First-principles data

hybrid DFT (HSE06) gives a (10-10) slab of hexagonal Sc3Ru2NiSn3 (space group P-62m) (19.2 Å film) a work function Φ of 4.00 eV.